Simulation summary

PBEsol predicts that C2GeSi3 (space group Cm) has a volume of 13.0 Å³/atom. MEAM (force field) gives Fe5Mn (space group P-3m1) (+1.5% biaxial strain in the (0001) plane) a volume of 12.1 Å³/atom. PBE gives FeMn5Sn2 (space group Amm2) (-2.4% biaxial strain in the (010) plane) a volume of 13.4 Å³/atom. GFN1-xTB (tight binding) predicts that Se6SiW6Zn (space group P-6) (at 9 GPa) has a volume of 17.1 Å³/atom.